PET-OMat-S (machine-learned potential) predicts that Hg3S2Se (P-4m2) has a bulk modulus of 46 GPa.
DFT-r2SCAN predicts that MnIr3 (P4/mmm) (+0.75% (110) biaxial strain) (remark: not the ground state) has a net magnetic moment of 0.00 μB/atom.